Calculations on Ti2Pd3Sn in P-3m1 with DFT-r2SCAN yield a bulk modulus of 152 GPa.
Calculations on LaNiIrAs2 in P4/nmm with DFT-r2SCAN yield a bulk modulus of 139 GPa.
With r²SCAN+rVV10, we obtain for 3R-tantalum disulfide a bulk modulus of 54 GPa.
With DFT-r2SCAN, we obtain for K3In(IO3)6 in P-1, No. 2 a bulk modulus of 30 GPa.